DFT results

1. YAg2Au2In (Imm2): GGA-PBE (remark: doubtful: it includes the strain energy of another functional's geometry) energy relative to the composition-weighted average of YAg$_{4}$In and YAu$_{4}$In in their F-43m forms -29.16 meV per atom
2. YAgAu3In (R3m): GGA-PBEsol (remark: doubtful: it includes the strain energy of another functional's geometry) energy relative to the composition-weighted average of YAg$_{4}$In and YAu$_{4}$In in their F-43m forms -22.04 meV per atom